DFT results

rock-salt TiC, (001) in-plane biaxial strain of +1.6%, no out-of-plane cell relaxation / GGA-PBEsol / average nearest-neighbor distance: 2.147 Å / minimum first-shell coordination distance d_min of C: 2.147 Å / longest C bond length in the first coordination shell: 2.181 Å
Al2PSb in P-4m2, fixed Al2PAs cell / GGA-PBEsol / average nearest-neighbor distance: 2.368 Å / ⟨d_NN⟩ (Sb site, 4-fold coordination): 2.515 Å
ZrSiSe in P4/nmm / GGA-PBEsol (remark: doubtful) / average nearest-neighbor distance: 2.671 Å / c-axis lattice parameter: 8.405 Å [experimental value: c = 8.365 Å (tetragonal)]
RuWN (ruthenium tungsten nitride) in P4/nmm, fixed ZrWN cell / r²SCAN / average nearest-neighbor distance: 2.095 Å / mean first-shell distance ⟨R⟩ for the Ru site: 2.069 Å
intermetallic LuZnSn in F-43m, fixed LuAuSn cell / GGA-PBEsol / average nearest-neighbor distance: 2.840 Å / ⟨d_NN⟩ (Zn site, 8-fold coordination): 2.840 Å
V2TiCN2 in P-6m2, fixed TiW2CN2 cell / GGA-PBEsol / average nearest-neighbor distance: 2.156 Å / ⟨d_NN⟩ (V site, 6-fold coordination): 2.151 Å
CaSiO3 in R-3c, fixed CaCO3 cell / r²SCAN / average nearest-neighbor distance: 1.690 Å / ⟨d_NN⟩ (Si site, 3-fold coordination): 1.553 Å
NbTaC2 (niobium tantalum carbide) in P4/nmm, fixed HfTaC2 cell / GGA-PBEsol / average nearest-neighbor distance: 2.245 Å / ⟨d_NN⟩ (Nb site, 6-fold coordination): 2.263 Å